Task: estimate the DFT-LDA result for Al<sub>2</sub>SSe<sub>2</sub> (space group Imm2) (lattice fixed to that of Ga<sub>2</sub>SSe<sub>2</sub>).
Answer: computed min. direct gap 2.150 eV

Task: estimate the rev-vdW-DF2 result for LaB<sub>2</sub>C<sub>2</sub> (space group I4/mcm) (lattice fixed to that of YB<sub>2</sub>C<sub>2</sub>).
Answer: DOS within ~0.2 eV of E<sub>F</sub> 0.172 states/eV per atom

Q: What does r2SCAN+SOC give for ZrTa<sub>2</sub>Rh<sub>9</sub> (space group P-3m1) (uniaxial strain ∥ [11-20]: -1%)?
A: The DOS within ~0.4 eV of E<sub>F</sub> is 0.630 states/eV per atom.

Task: estimate the DFT (PBEsol) result for Ag3PS4 (space group Pmn21) (-0.5% biaxial strain in the (100) plane) (remark: doubtful).
Answer: static dielectric constant 10.1

Q: What does DFT (PBEsol) give for Al<sub>2</sub>Co<sub>3</sub>RhNi<sub>2</sub> (space group Fmmm) (remark: doubtful: the cell and its end members may not have kept one structure)?
A: The mixing energy relative to AlCo<sub>2</sub>Ni and AlRh<sub>2</sub>Ni in the P4/mmm structure is 37.47 meV/atom.

Task: estimate the vdW-DF result for SrCaMg<sub>4</sub>P<sub>2</sub>As<sub>2</sub> (space group Cm).
Answer: cell volume per atom 24.5 Å3/atom

Q: What does CHGNet 0.3.0 (machine-learned potential) give for W<sub>2</sub>AuPd<sub>3</sub> (space group Pmm2) (remark: without LO-TO splitting)?
A: The highest Γ-point phonon frequency is 160 1/cm.

Task: estimate the mBJ result for Bi<sub>4</sub>Se<sub>3</sub>O<sub>4</sub> (space group Amm2) (-3.6% (010) biaxial strain).
Answer: computed E<sub>g</sub> 1.03 eV